[SG4] Sc2PbSnO6 (R3), +3% biaxial strain in the (0001) plane, other dimensions held: energy relative to the unstrained cell = 24.95 meV/atom, mean in-plane stress, positive in tension = 10.07 GPa
[rev-vdW-DF2] VWAl (I4mm): density of states within about 0.2 eV of the Fermi level = 0.586 states/eV per atom, mean Fermi velocity = 3.144 10⁵ m/s
[SCAN+rVV10] HfZrTiTe3S3 (P1): volume = 26.3 Å³ per atom
[revTPSS] PdNiSi4 (R-3m): density of states within about 0.2 eV of the Fermi level = 0.346 states/eV per atom
[LDA] ordered CuGaS0.5Te1.5 (C2) (remark: doubtful: the gap is so narrow that the bands may be inverted): mean electron mass = 0.05 electron masses
[PBEsol] MgCd2Be2Te5 (I-4m2): calculated band gap = 1.55 eV
[MACE-MPA-0 (machine-learned potential)] CaLa2TiO6 (C2/m): volume = 13.9 Å³ per atom
[HSEsol] ordered Cd0.5Hg0.5Se (I-42d): calculated band gap = 0.51 eV
[HSE06] La3YS6 (P3m1): energy of formation = -2.32 eV per atom
[PBEsol] ordered Sr2SeBr0.5Cl1.5 (Cm): calculated band gap = 3.36 eV
[HSE06] Bi2O2S (P-3m1): calculated smallest direct gap = 2.871 eV
[PET-MAD-S 1.6 (machine-learned potential)] RbBrCl2 (P63/mmc): elastic constant C11 = 11.86 GPa, elastic constant C12 = 7.03 GPa, elastic constant C13 = 8.49 GPa, elastic constant C33 = 15.74 GPa, elastic constant C44 = -2.14 GPa